Calculated properties

crystal	symmetry	system	theory	site-averaged nickel 2p3/2 XPS binding energy calculated with a core hole [eV]	largest Ni 2p3/2 core-level shift between any two sites [eV]
Ba3 Ni2	P-6m2, #187	element: Ni	r2SCAN, with a core hole	852.03	0.01